formula, symmetry, case, method, D(E) averaged from about 0.4 eV below to about 0.4 eV above EF [states/eV per atom], energy relative to the ordered Fm-3m structure [meV per atom]
LiBa2PtO6, P4/mmm, P4/mmm order with 33% unlike pairs, GGA-PBEsol, 0.883, 244.0